Formula  Case  Method  Remark  ¹³C Fermi contact term a [MHz]  b(¹³C) (where A∥ = a + 2b) [MHz]  N↑ − N↓ in the atom's Voronoi cell [electrons]  s contribution to the site's PAW-sphere spin magnetisation [electrons]  Spin-up minus spin-down p occupation in the atom's PAW sphere [electrons]
diamond (carbon)  complex formed by a lattice vacancy and substitutional As, charge +1, spin 1, about D3d symmetry, nucleus: C with 3 C at 1.51 to 1.54 Å and 1 As at 2.02 Å, with the most spin, mean of 6 alike  HSE06 hybrid DFT  -  29.8  11.8  0.201  0.012  0.129
4H-silicon carbide  Co interstitial, 4H polytype, charge 0, spin 1/2, about Cs symmetry, nucleus: C with 4 Si at 1.81 to 1.95 Å and 1 Co at 1.98 Å, 1.98 Å from the atom with the most spin  HSE06 hybrid DFT  this charge is never the stable one  -6.31  2.14  -0.001  -0.001  -0.001